formula & space group & case & functional & E$_{vac}$ − E$_F$ [eV] & experiment \\
\hline
BiAlNi2 & Pmn2_1 & (100) slab, film thickness 7.9 Å & GGA-PBE & 4.25 & - \\
(110)-oriented α-Ca surface & - & d$_{slab}$ = 5.8 Å & GGA-PBEsol & 2.85 & Ca (Fm-3m): work function 2.75 eV \\
delta′-NbN & P63/mmc & (10-10) surface, 7.7 Å film & GGA-PBEsol & 3.72 & NbN (phase not stated): work function 3.92 eV \\
(10-10)-oriented 1T-LiTiS$_2$ surface & P-3m1 & d$_{slab}$ = 14.7 Å & r²SCAN & 4.62 & - \\